Calculations on PbGe3 (C2/m) with HSE yield a density of states within about 0.4 eV of the Fermi level of 0.088 states/eV per atom.